Simulation summary

According to HSE06, CaScTeSe (space group R3m) (remark: doubtful: it includes the strain energy of another functional's geometry) has a formation energy of -1.71 eV/atom.
According to RPA@r2SCAN, TiMoSi₄ (space group P4/mmm) has a formation energy of -0.36 eV/atom.
According to BEEF-vdW, In₅Sn (space group Cmmm) has a formation energy of 0.01 eV/atom.
According to PBEsol, Pd7PtB4 (space group Cm) has a formation energy of -0.30 eV/atom.
According to HSE06, LaScOs (space group P4/nmm) has a formation energy of -0.24 eV/atom.
At the PBEsol level, In₅PBi₂Sb₂ (space group C2/m) shows a formation energy of 0.01 eV/atom.
According to SevenNet-l3i5 (machine-learned potential), CdPdNiIn (space group F-43m) has a formation energy of -0.23 eV/atom.
According to r2SCAN, ScGaAl2N4 (space group Cmmm) has a formation energy of -1.21 eV/atom.
At the rev-vdW-DF2 level, Ba₂AuCuAl₆ (space group R-3m) (remark: doubtful: it includes the strain energy of another functional's geometry) shows a formation energy of -0.29 eV/atom.
At the LAK level, Al₂Si₂SO₅ (space group Cm) shows a formation energy of -2.55 eV/atom.
According to PBEsol, Sc2ZrGaC (space group P4/mmm) has a formation energy of -0.70 eV/atom.
At the r2SCAN level, chalcopyrite MgSiAs2 (space group I-42d) shows a formation energy of -0.43 eV/atom.
At the PET-OMat-S (machine-learned potential) level, BaMgZn₂Ga₂ (space group P-3m1) shows a formation energy of -0.28 eV/atom.
At the MS2 level, SrHfV2O8 (space group C2/m) (remark: doubtful: it includes the strain energy of another functional's geometry) shows a formation energy of -2.82 eV/atom.
At the AM05 level, Ti2InN (space group R3m) (remark: doubtful: it includes the strain energy of another functional's geometry) shows a formation energy of -1.25 eV/atom.
According to PBEsol, LiYSe₂ (space group P4/mmm) has a formation energy of -1.64 eV/atom.
At the r2SCAN level, SrAg2SnSi (space group I4mm) shows a formation energy of -0.32 eV/atom.
At the r2SCAN+D3(BJ) level, BaVSbO₆ (space group P312) shows a formation energy of -2.39 eV/atom.
According to r2SCAN+SOC, BiCu₂Sn₄ (space group R-3m) has a formation energy of 0.12 eV/atom.
According to MACE-MPA-0+D3(BJ) (machine-learned potential), CaAl₂Te₂Se₂ (space group Pnc2) has a formation energy of -0.98 eV/atom.
According to SOGGA11, V₄AuCuC₂ (space group P-6m2) has a formation energy of -0.47 eV/atom.
At the PBEsol level, TiNbVN3 (space group Cm) shows a formation energy of -1.39 eV/atom.
According to PBEsol, Hf2TiSnC4 (space group P3m1) has a formation energy of -0.01 eV/atom.
At the rSCAN level, half-Heusler VCoGe shows a formation energy of -0.40 eV/atom.
According to PBEsol, PdPtAgAl (space group I4/mmm) has a formation energy of -0.64 eV/atom.
According to HSE06, Pt₈Ga (space group I4/mmm) has a formation energy of -0.27 eV/atom.
At the PBEsol level, Sr2Ag2S2Se (space group C2/m) shows a formation energy of -1.23 eV/atom.
At the HSE06 level, Si₅C₃SnGe (space group Cm) shows a formation energy of 0.21 eV/atom.
At the PET-OMat-S (machine-learned potential) level, AgCuZnSiSe₄ (space group I-4) shows a formation energy of -0.37 eV/atom.
At the LDA level, ScHfZnIn (space group P4mm) (remark: doubtful: it includes the strain energy of another functional's geometry) shows a formation energy of -0.30 eV/atom.
According to HSE06, Ba2Bi2O5 (space group P21/c) has a formation energy of -1.90 eV/atom.
At the HSE06 level, NiIr5 (space group P-6m2) (remark: doubtful: it includes the strain energy of another functional's geometry) shows a formation energy of 0.15 eV/atom.